With PBE, we obtain for orthorhombic Ti₈Fe₇Al₁₅ in Imm2, #44 an enthalpy of formation of -0.44 eV/atom.
With PBE, we obtain for tetragonal GeIn₂S₂Te₂ in I4̄m2, #119 a volume of 26.7 Å³ per atom.
With WC, we obtain for Al2Cu in P-3m1 (-2% biaxial strain in the (0001) plane) a density of states within about 0.2 eV of the Fermi energy of 0.217 states/eV per atom, a ⟨vF⟩ of 10.96 10⁵ m/s, an E_strained − E_unstrained of 7.839 meV/atom and an average in-plane stress (σxx + σyy)/2 (tensile > 0) of -4.200 GPa.
With revPBE, we obtain for monoclinic ordered InP₀.₅As₀.₅ in Pm, #6 a calculated Eg of 0.19 eV.